First-principles data

ZnNbF<sub>6</sub> (No. 2) was studied in r2SCAN+rVV10, where its cell volume per atom equals 12.9 Å3/atom.

Ti2GaSi (Pmc21) was studied in DFT-r2SCAN, where its cell volume per atom equals 15.6 Å3/atom.

SrCuC (No. 2) was studied in DFT-r2SCAN, where its cell volume per atom equals 18.6 Å3/atom.

Within r2SCAN+U, LiAlMo<sub>4</sub>O<sub>8</sub> (No. 26) is found to have a calculated band gap of 3.17 eV.